Computed values

[Au(C2H8N2)(OH)] in water, linear, singlet, ligand bound by 1 amine N; ligand, in any protonation state: ethylenediamine by B3LYP-D4/C-PCM with 12 explicit outer waters → mean Au–N_amine distance 2.064 Å, mean Au–OH bond distance 2.026 Å, number of solute–H···OH₂ hydrogen bonds to the outer waters 2, count of accepted hydrogen bonds from outer-sphere water 3